Crystal	Space group	System	Method	Result	measured
PdGeSb	P2$_1$3	-	r2SCAN	density 8.02 g/cm³; energy above competing phases 143 meV/atom; cohesive energy 3.68 eV/atom; states at Fermi level 0.54 per eV per atom	-
stannic oxide (SnO$_2$)	P321	-	r²SCAN, with faces that a learned potential relaxed and DFT didn't	formation energy of a 5 nm particle, from slabs that a learned potential relaxed and DFT didn't -1.654 eV per atom	-
Hg$_2$SnGeAs$_4$	I$\bar{4}$	-	r²SCAN+rVV10	density 6.98 g/cm³; energy above competing phases 38 meV/atom; cohesive energy 2.67 eV/atom; states at Fermi level 0.00 per eV per atom	-
Li2SrBr4	C2/m	-	r2SCAN	bulk modulus 13 GPa	-
RhAsSe	Pca2$_1$	-	r²SCAN+rVV10	energy of formation -0.69 eV/atom	-
ferrosoferric oxide (Fe$_3$O$_4$)	R$\bar{3}$m	-	r²SCAN+U+rVV10	largest atomic moment 3.66 μB; magnetisation 0.00 T; lead of parallel spins over the best other order -158 meV per magnetic atom	Fe3O4 (Fd-3m): ordered moment 4 μB (powder, for Fe, 298 K, A (tetrahedral) site, room temperature uncertain); Fe3O4 (magnetite, Fd-3m): saturation magnetisation 0.603 T (298 K)
BaZnAl4Si2	R-3m	-	r2SCAN	bulk modulus 65 GPa	-
CaC2-type yttrium dicarbide	-	compare: mixture	RPBE against the same mixture relaxed again	energy in RPBE above the mixture of its competing phases 65 meV per atom	-